At the rMS-RPBEl level, IrCo2Cu2Al (space group Imm2) (remark: doubtful: it includes the strain energy of another functional's geometry) shows a formation energy per atom of 0.00 eV atom⁻¹. At the DFT-HSE06 level, MgBe3Se4 (space group P-43m) shows a cell volume per atom of 19.2 Å³ per atom.